DFT results

Within HSE06+D3(BJ), an O vacancy near the interface of amorphous SiO2 on monolayer MoS2 (7.3 Å into the amorphous SiO2 from interface 2, at a site bonded to 2 Si) (remark: one site in one model; one charge is only metastable; this method missed its lab check) is found to have a defect level (+1/0) above the valence band edge of monolayer MoS$_{2}$ of -1.11 eV, a (+1/0) transition level below the conduction band minimum of monolayer MoS$_{2}$ of 3.23 eV, a thermodynamic transition level ε(+1/0) relative to the valence band maximum of amorphous SiO$_{2}$ of 1.63 eV and a trap depth below the conduction band of amorphous SiO$_{2}$, +1/0 transition of 5.84 eV.